First-principles data

We ran r²SCAN on Hf₃TaAl₂C₂ (P6̄m2) and found that its density of states within about 0.4 eV of the Fermi level is 0.293 states/eV per atom and its energy relative to the P3m1 order is 0.241 meV/atom.

We ran PET-OMAD-S (machine-learned potential) on ordered VSi₀.₅Ge₀.₅ (Pmmm) (remark: without LO-TO splitting) and found that its top optical phonon is 391 cm⁻¹.

When Fe₃CoNi₄ (P4/mmm) is calculated with PBEsol, the net moment is 1.48 μB per atom.

We ran r²SCAN on Ti₂CSn MAX phase (P6₃/mmc) and found that its volume is 14.9 Å³ per atom.